Computed values

r2SCAN with HSE06 band edges + a polaron self-interaction correction gives a substitutional Al impurity at the Si site (Al_Si) in α-Si3N4 in P31c, trigonal (on the 6c site with 4 N neighbours at a mean 1.73 Å, in the growth that favours it most, with chemical potentials relative to the elements of -2.23 eV for Al and -1.6 eV for Si) (remark: not checked against measurements) an energy of formation for net charge 0 with the electron chemical potential at the VBM of 2.01 eV. r2SCAN ΔSCF on r2SCAN+rVV10 geometries gives a C atom (bonded to 3 H and Ga; one of 3 alike) of intact adsorbed GaMe3 on Si(100)-(2×1), with one OH and one H on each dimer, and every OH on the same side of the row (coverage 0.85 per nm²) (remark: not checked against measurements) a C 1s CLS (ref.: C bonded to 3 H and Ga in GaMe3 gas) of -1.97 eV, an initial-state part of the C 1s shift (relative to C bonded to 3 H and Ga in gaseous GaMe3) of -0.49 eV and a final-state (screening) part of the C 1s shift (relative to C bonded to 3 H and Ga in gaseous GaMe3) of -1.48 eV. LC-ωPBE-D3(BJ)/SMD//B3LYP-D4 with no outer waters gives the aqueous conversion of [Fe(C3H2O4)(H2O)4] (octahedral, quintet, ligand bound by 2 carboxyl O) to [Fe(C3H2O4)(H2O)3] (trigonal bipyramidal, quintet, ligand bound by 2 carboxyl O) (balanced by liquid water; ligand, in any protonation state: malonate) (remark: not checked against measurements) a standard ΔG at 25 °C of 2.6 kJ/mol. r2SCAN with semicore states gives a Ga atom (bonded to 4 O at 1.83 to 1.92 Å) in low-density a-InGaZnO4 model with ρ = 5.24 g·cm⁻³ (defect-free, quenched sample 6) (remark: such values missed their lab check; a learned potential made the glass; the sign means little, as η is near 1) a ⁷¹Ga quadrupolar coupling constant C_Q of 14.7 MHz. harmonic transition-state theory on RPBE//rev-vdW-DF2 gives the dissociation of BH2N(C(CH3)(NCH3))(CH3)* into Me-amd* and BH2* on Ru(10-11) (Me-amd: N,N'-dimethylacetamidinate) a log10(k1/s⁻¹), forward step, T = 200 °C of 2.4, a log10(k1/s⁻¹), forward step, T = 300 °C of 4.4, a log10(k1/s⁻¹), forward step, T = 400 °C of 5.8, a log10 of the reverse rate constant in s⁻¹ at 300 °C, per site at unit coverages of 2.6 and a log10 of the reactive sticking probability at 300 °C of -1.5. B3LYP-D4/C-PCM with no outer waters predicts that [Ga(CH5N)(H2O)5]³⁺ dissolved in water (octahedral, singlet, ligand bound by 1 amine N; ligand, in any protonation state: methylamine) has a Ga-N(amino) bond length of 2.013 angstrom, a shortest Ga–OH2 bond length of 2.009 angstrom and a d_max(Ga–OH2) of 2.032 angstrom. PBE0-D3(BJ)//ωB97X-D3(BJ) gives the gas-phase dissociative ionization e⁻ + CdI2 → CdI⁺ + I + 2 e⁻ (remark: not checked against measurements) a thermochemical threshold at 0 K of 11.00 eV. r2SCAN on r2SCAN+rVV10 geometries gives an unsupported (101) nanosheet comprising 8 cationic layers of orthorhombic Pca21-HfO2 (polar axis c, with 1 NH3 taken up on each face per 36 Å² cell) (remark: not checked against measurements; includes the effect of the field from its faces' net charge; it may have no barrier to the lower form; only metastable) a surface excess energy per unit area relative to the parent crystal and gaseous NH3 at 0 K, averaged over both sides of 1.325 J/m^2, a total energy referenced to the bulk monoclinic (P21/c) crystal and isolated NH3 molecules at T = 0 K of 438.0 meV per cation and an adsorption energy per NH3 relative to the bare film (negative if favorable) of -1.756 eV. DFT (PBEsol) gives carbon at the Σ17 (530)[001] symmetric tilt boundary of bcc Mo (one solute atom per 0.87 nm²) (remark: only its sign in r2SCAN was checked against measurements) a Rice-Wang change in cleavage work per impurity atom (negative when embrittling), impurity at its minimum-energy site on either cleaved surface of -0.26 eV. PBEsol ΔSCF on r2SCAN+rVV10 geometries predicts that an O atom (in Cl3H2HfO3Si; bonded to Si and Hf) of the adsorbed product of the step Si-O-H* + HfCl4 → Si-O-HfCl3* + HCl (earlier: SiCl4 binds at O-H and loses Cl as HCl, then H2O replaces the grafted group's Cl with OH, releasing HCl (three times)) on α-cristobalite SiO2(101) slab with single (Q3) silanols at a coverage of 4.9 nm⁻² (coverage 0.61 per nm²) (remark: not checked against measurements; the product may have lower forms) has an O 1s core-level shift with respect to O bound to 2 H atoms in gaseous H2O of -2.61 eV. r2SCAN+rVV10 predicts that a Sn atom (in C6H18N3Sn; bonded to 3 N, and to Co and 2 Si of the surface) of reacted Sn(NMe2)4 (split into C6H18N3Sn (on Co and Si) and C2H6N (on Si)) on uncovered (111) face of CoSi2 with a terminal silicon–cobalt–silicon trilayer (coverage 0.91 per nm²) (remark: other products may be lower) has a shortest Sn–N bond length of 2.04 angstrom, a Sn-N bond length (max) of 2.33 angstrom, a Sn–Co bond length to the surface of 2.61 angstrom, a shortest Sn–Si_surf bond distance of 2.70 angstrom, a maximum Sn–Si bond distance to the substrate of 2.80 angstrom and a vertical position with respect to the top non-H surface atom prior to adsorption of 1.8 angstrom. RPBE//rev-vdW-DF2 gives the elementary step SiCl2OCH3* + * → CH3O* + SiCl2* on Si-terminated TaSi2(10-12) (remark: not checked against measurements) a ΔE_rxn (species adsorbed separately) of 0.34 eV.